compound & symmetry & case & theory & remark & surface energy σ [J/m²] \\
\hline
CoF$_{6}$Sn & R$\bar{3}$, No. 148 & (10$\bar{1}$0) face, film 6.0 angstroms in thickness & HSE12 & doubtful: it includes the strain energy of another functional's geometry & 0.57 \\